DFT results

At the r2SCAN level, Ca3SnTe4 (Pm-3m) (remark: doubtful: the cell and its end members may not have kept one structure) shows a mixing enthalpy with respect to Fm$\bar{3}$m SnTe and Fm$\bar{3}$m CaTe of 16.17 meV atom⁻¹.
At the PET-OMAD-S (machine-learned potential) level, CaSnTe$_{2}$ (P4/mmm) (remark: doubtful: the cell and its end members may not have kept one structure) shows a mixing enthalpy with respect to Fm$\bar{3}$m SnTe and Fm$\bar{3}$m CaTe of 7.819 meV atom⁻¹.